[optB86b-vdW] bilayer of BiTeBr (Te-Bi-Br from the bottom) on BiTeBr (Br-Bi-Te from the bottom) in AcB AcB stacking, bottom-up stacking notation, uppercase anions (remark: not checked against measurements; sensitive to the choice of valence shells): stacking energy relative to AcB CbA = -20.66 meV per unit cell, interlayer distance between facing atomic planes = 3.043 Å
[DFT (LDA)] bilayer of PtSSe (S-Pt-Se from the bottom) on PtSSe (Se-Pt-S from the bottom) in AcB BaC stacking, bottom-up stacking notation, uppercase anions (remark: not checked against measurements): stacking energy relative to AcB CbA = 74.59 meV per unit cell, interlayer distance between facing atomic planes = 3.532 Å